Compound, Theory, Remark, Calculated E_g (Tauc) [eV], RI at 633 nm
amorphous Si74Mg26 oxynitride with 39% N, r²SCAN with HSE06's shift, a learned potential made the glass, 5.24, 1.726